Calculated properties

harmonic transition-state theory on RPBE//rev-vdW-DF2 gives the reaction CuCl* → Cu* + Cl* on Al/Cu-terminated η2-CuAl(001) (axes b < c < a) a log₁₀ of the forward rate constant kf (s⁻¹) at 200 °C of 7.5, a log₁₀ of the forward rate constant kf (s⁻¹) at 300 °C of 8.4, a log₁₀ of the forward rate constant kf (s⁻¹) at 400 °C of 9.0, a log10 of the reverse rate coefficient in s⁻¹ per surface site at 300 °C, for unit coverages of the reacting species of 9.5 and a log10 of the reaction probability per gas-surface collision at 300 °C of 0.0.